Calculations on rhombohedral Al₂InYO₆ (R32) with GGA-PBE (remark: doubtful: the cell and its end members may not have kept one structure) yield a ΔE_mix vs. R-3c YAlO₃ and R-3c InAlO₃ of 12.13 meV per atom.